First-principles data

## RuCl2(CO)(a) → RuCl2(a) + CO(a) on the ruthenium (0001) surface
rev-vdW-DF2 results
TS Ru···C distance (bond cleavage): 2.41 angstrom
ν‡ (magnitude of the imaginary frequency, fixed slab): 120 cm^-1
transition-state net Bader charge of the adsorbate: -0.75 e
change in forward activation energy on including zero-point energy: 0.01 eV